1. SiC [P6$_{3}$mc], 4H structure, (0001)[2$\bar{1}$$\bar{1}$0] shear strain applied, other strain components free to relax: RPBE (remark: the same calculation in r2SCAN missed its lab check) τ$_{ideal}$ (true shear stress, first peak) 30.7 GPa
2. Mo [Im$\bar{3}$m], sheared along [$\bar{1}$$\bar{1}$1] on (123), cell otherwise free to relax: DFT-PBEsol (remark: the same calculation in r2SCAN missed its lab check) τ$_{ideal}$ (true shear stress, first peak) 16.3 GPa
3. titanium silicide (TiSi$_{2}$) [Fddd], C54 phase, b < a < c, (001)[110] shear, all other stress components relaxed: DFT-PBEsol (remark: the same calculation in r2SCAN missed its lab check) τ$_{ideal}$ (true shear stress, first peak) 16.3 GPa
4. indium phosphide (InP) [F$\bar{4}$3m], sheared along [11$\bar{2}$] on (111) with all other stress components relaxed to a constant 2 GPa hydrostatic tension, stress and strain in excess of their hydrostatic values: DFT (r2SCAN) (remark: not checked against measurements; another distortion may set in much earlier) τ$_{ideal}$ (true shear stress, first peak) 5.17 GPa, engineering shear strain at peak shear stress 42 %